r²SCAN+rVV10 predicts that Sn2SeSC2N2F2 (Pmn21) has a ΔE_mix vs. Pnma SnSCNF and Pnma SnSeCNF of 0.081 meV/atom. r²SCAN predicts that monoclinic Y3Ga2Sn2 (C2/m) has an average bond length from Sn to its 9 closest atoms of 3.152 Å. r²SCAN gives LiCdInTe2Se (P1) a cell volume per atom of 31.5 Å^3/atom. PBEsol gives orthorhombic LaY3PtCu3 (Pmm2) a B0 of 76 GPa. r²SCAN gives monoclinic trimolybdenum phosphide (Mo3P) (C2) an electronic density of states near the Fermi level (within about 0.4 eV) of 0.665 states/eV per atom. PBEsol gives Y4InGaO (Pm) an electronic density of states near the Fermi level (within about 0.4 eV) of 0.653 states/eV per atom and a ΔE_mix vs. P21/m Y4In2O and P21/m Y4Ga2O of 12.97 meV/atom. PBEsol gives a (11-20)-oriented hexagonal CdSnS2 surface (P6_3mc) (6.0 Å thick) a conduction band minimum below the vacuum level of 3.51 eV. r²SCAN predicts that SrLaPd2As2 (P-3m1) has an a of 4.345 Å, a c lattice constant of 8.475 Å, a crystal density of 7.061 g cm⁻³, a mean nearest-neighbor separation of 2.764 Å and a minimum interatomic distance of 2.509 Å. r²SCAN gives a Ge dopant on a Mn site (4-fold site) in cubic LaMn7O12 (Im-3) (sublattice concentration 1/14) an electronic density of states near the Fermi level (within about 0.4 eV) of 0.154 states/eV per atom, a DOS spin polarization near EF of 99.95 %, a total magnetization of the cell of 53 μ_B and a maximum spin magnetic moment on a single atom of 3.643 μ_B. LDA predicts that a sheet of Hf3TaSe4Te4 (Cm) (1 layer) (remark: doubtful: it includes the strain energy of another functional's geometry) has a ΔHf of -0.85 eV/atom. LDA predicts that the (110) surface of YZn4Ga2 (Cmmm) (11.6 Å film) has a calculated bandgap energy of 0.00 eV. PBEsol predicts that orthorhombic Ni2PtAgCu4 (Pmm2) has a polycrystalline longitudinal sound velocity of 4.898 km/s, a transverse wave speed cT in a polycrystalline solid of 2.392 km/s and a Debye characteristic temperature from elastic data of 347.0 K. HSE12 predicts that a two-dimensional (2D) nanosheet of rhombohedral GaSnTe (R-3m) (1L nanosheet) (remark: doubtful) has a calculated bandgap energy of 0.22 eV. r²SCAN predicts that a (100)-oriented orthorhombic SrAuGa2Sn surface (Imm2) (6.5 Å thick) has a mean nearest-neighbor separation of 2.804 Å, a film thickness measured between the outermost atomic centers of 4.779 Å and a minimum interatomic distance of 2.568 Å. r²SCAN gives monoclinic ordered B2CSe0.75S0.25 (C2) a mh* (harmonic average over directions) of 0.328 mₑ, a median photon energy hν for optical transitions of 7.159 eV and a ΔE_mix vs. I-42d B2CS and I-42d B2CSe of 11.22 meV/atom. r²SCAN+SOC predicts that a neutral Au vacancy in TiAuIn2 (P4/mmm) (32-atom cell, from the pure elements) has a formation energy E_f of 1.34 eV.